First-principles data

| Crystal | Symmetry | Case | Method | Theoretical band gap [eV] |
|---|---|---|---|---|
| trigonal Co1 Cu2 Pd3 Sn6 | #164 | uniaxial ε_[0001] = -3%, ε_⊥ = 0 | r2SCAN | 0.0 |
| orthorhombic Nb1 O6 Pb2 Sb1 | #38 | - | HSE06@PBE | 1.1 |
| monoclinic ordered In₀.₃₇₅Ga₀.₅Al₀.₁₂₅As | #6 | - | PBE+D3 | 0.0 |
| LiCH3Se3 | Pna21 | - | r²SCAN+D3(BJ) | 2.2 |
| γ-Zn₃P₂O₈ | - | -1% axial strain in the [010] direction | HSE06@PBE | 5.6 |
| rhombohedral C5 Ti8 | #166 | - | rSCAN | 0.0 |
| Sn2Ge2SeTe3 | Cm | +1.5% uniaxial strain along [001], other dimensions held | HSE06@PBE | 0.4 |
| ScAl3N4 | Pm-3m | at 12 GPa | PBE0 | 4.1 |
| trigonal Bi1 Cl1 Cu1 Sb1 | #156 | - | HSEsol | 0.9 |
| W2S3Se | P-6m2 | P-6m2 order with 20% unlike pairs | PBE0@PBE | 1.6 |
| orthorhombic ordered TaSi₀.₅Ge₀.₅ | #71 | - | r²SCAN+rVV10 | 0.0 |
| monoclinic Hf2 N2 O1 | #15 | - | MS2 | 2.3 |